First-principles data

AM05 predicts that tetragonal Ta$_{5}$VPt$_{2}$ intermetallic (space group P-4m2) (remark: doubtful: it includes the strain energy of another functional's geometry) has a ΔH$_{mix}$ relative to V$_{3}$Pt (Pm-3n) and Ta$_{3}$Pt (Pm-3n) of 19.87 meV/atom.